the second transition state in the aqueous cleavage of the Si-Si bond of SiF3-SiH2SiH3 (a cluster model of silicon) by OH⁻, 3 further explicit waters, etchant at 1 mol/L, associative path; at this point: 2 H transfers | B3LYP-D4/C-PCM | d(Si–Si) for the bond to the leaving group: 2.341 angstrom | absolute value of the imaginary frequency: 302 cm^-1
first intermediate in the aqueous cleavage of the Si-Si bond of SiH-Si at a corner of a ten-atom cage cut from silicon and capped with H, as on a (111) face (a cluster model of silicon) by water (helped by H3PO4), 3 further explicit waters, etchant at 1 mol/L, associative path; at this point: adduct | B3LYP-D4/C-PCM | d(Si–Si) for the bond to the leaving group: 2.888 angstrom | length of the new Si-O bond: 1.731 angstrom | angle between the newly formed bond and the leaving-group bond: 82 degrees
first transition state in the aqueous cleavage of the Si-Si bond of SiF2-Si on an edge of a ten-atom cage cut from silicon and capped with H, as on a (100) face (a cluster model of silicon) by water (helped by H3PO4), 3 further explicit waters, etchant at 1 mol/L, associative path; at this point: Si-O forms and 2 H transfers | B3LYP-D4/C-PCM | d(Si–Si) for the bond to the leaving group: 2.352 angstrom | absolute value of the imaginary frequency: 577 cm^-1 | forming Si–O bond distance: 1.929 angstrom | angle θ between the incipient bond and the bond to the leaving group (LG): 96 degrees
the intermediate in the aqueous oxidation of the Si-Si bond of SiF3-SiH3 (a cluster model of silicon) by ClO⁻, 3 further explicit waters, etchant at 1 mol/L, multistep oxidation; at this point: adduct | B3LYP-D4/C-PCM | d(Si–Si) for the bond to the leaving group: 2.347 angstrom | length of the new Si-O bond: 1.676 angstrom | angle between the newly formed bond and the leaving-group bond: 124 degrees